{"compound": "PbSe2", "space_group": "No. 140", "system": "vanadium at the Pb position, V doping level: 25%", "method": "TM", "remark": "doubtful: the moment doesn't fit the electron count, so bands are partly filled on this k-mesh", "net spin moment of the cell [μB]": 2.704, "largest spin moment on one atom [μB]": 2.218}
{"compound": "PdSrF6", "space_group": "No. 166", "system": "S at the F position, 1 out of 24", "method": "r2SCAN meta-GGA", "net spin moment of the cell [μB]": 1, "largest spin moment on one atom [μB]": 0.605}
{"compound": "La2SrS2F4", "space_group": "No. 139", "system": "Bi at the S position, 1 out of 8", "method": "r2SCAN+D3(BJ)", "net spin moment of the cell [μB]": 1, "largest spin moment on one atom [μB]": 0.427}
{"compound": "AlSr3O4H", "space_group": "No. 140", "system": "neutral Sr monovacancy (10-fold site), 36 atoms per supercell", "method": "vdW-DF2", "remark": "doubtful: the moment doesn't fit the electron count, so bands are partly filled on this k-mesh", "net spin moment of the cell [μB]": 1.86, "largest spin moment on one atom [μB]": 0.141}
{"compound": "V3Zn2O8", "space_group": "No. 12", "system": "Nb at the vanadium position (site 1 of 2), 1 out of 6", "method": "r2SCAN meta-GGA", "net spin moment of the cell [μB]": 2, "largest spin moment on one atom [μB]": 1.458}
{"compound": "LuCa4B3O10", "space_group": "No. 8", "system": "Si at the B position (site 2 of 2), 1 out of 6", "method": "r2SCAN+D3(BJ)-ATM", "net spin moment of the cell [μB]": 1, "largest spin moment on one atom [μB]": 0.118}
{"compound": "SnGd2S5", "space_group": "No. 55", "system": "Ca at the Gd position, 1 out of 8", "method": "TM", "remark": "doubtful", "net spin moment of the cell [μB]": 48.31, "largest spin moment on one atom [μB]": 6.751}
{"compound": "AgNCO", "space_group": "R-3", "system": "Co substituting for Ag, 8.33% Co", "method": "r2SCAN+rVV10", "net spin moment of the cell [μB]": 2, "largest spin moment on one atom [μB]": 1.867}
{"compound": "alpha-quartz GeO2", "system": "Mo at the Ge position, 1 out of 9", "method": "LAK", "net spin moment of the cell [μB]": 2, "largest spin moment on one atom [μB]": 1.615}
{"compound": "RuSc2LiO6", "space_group": "No. 14", "system": "Ti at the Sc position, 1 out of 8", "method": "r2SCAN+D3(BJ)", "remark": "not the ground state", "net spin moment of the cell [μB]": 11, "largest spin moment on one atom [μB]": 1.690}
{"compound": "delafossite CuYO2", "space_group": "No. 166", "system": "Bi at the Cu position, 1 out of 13", "method": "DFT-LDA", "net spin moment of the cell [μB]": 2, "largest spin moment on one atom [μB]": 1.170}
{"compound": "Sn2ZrO6", "space_group": "No. 162", "system": "Sc at the Zr position, 1 out of 6", "method": "DFT (PBEsol)", "net spin moment of the cell [μB]": 0.982, "largest spin moment on one atom [μB]": 0.060}
{"compound": "NbTaSc2O8", "space_group": "No. 71", "system": "N at the O position (next to 2 Sc and 1 Ta), N doping level: 12.5%", "method": "r2SCAN meta-GGA", "net spin moment of the cell [μB]": 1}
{"compound": "ZrO2", "space_group": "No. 29", "system": "Ca at the Zr position, Ca doping level: 12.5%", "method": "DFT (PBEsol)", "net spin moment of the cell [μB]": 2, "largest spin moment on one atom [μB]": 0.368}
{"compound": "K2NiF4-type SnBa2O4", "system": "Nb at the Sn position, 1 out of 5", "method": "r2SCAN+D3(BJ)-ATM", "net spin moment of the cell [μB]": 1, "largest spin moment on one atom [μB]": 0.534}
{"compound": "ZnTeMoO6", "space_group": "No. 18", "system": "Ta at the Mo position, 1 out of 4", "method": "r2SCAN+rVV10", "net spin moment of the cell [μB]": 1, "largest spin moment on one atom [μB]": 0.196}